Crystal  Case  Theory  Remark  Nearest-neighbour distance of C [Å]  Number of nearest neighbors of C
single C atom inserted into amorphous W₂C  mean over cells, at the most stable site  DFT-r2SCAN  a learned potential made the glass  2.05  5.3